Simulation summary

TiNb2Ga4 (I4/mmm), (101) surface, 12.6 Å film; HSE06 hybrid DFT (remark: doubtful: it includes the strain energy of another functional's geometry); surface energy 1.73 J/m²
monoclinic GeSi14Sn (Cm, No. 8), V_Si^0 (site 13 of 14), supercell size: 48 atoms, reference: pure elements; r2SCAN meta-GGA (remark: doubtful); ΔE_f 3.62 eV
triclinic Br3ClGe4O4Zn2 (P1, No. 1); rev-vdW-DF2; formation enthalpy -1.20 eV atom⁻¹
monoclinic CuO8P2Sr2 (C2/m, No. 12), As_P, sublattice concentration 1/4; SOGGA11 (remark: not the ground state); M_tot per cell 0.000 Bohr magnetons; maximum atom-resolved spin moment 0.000 Bohr magnetons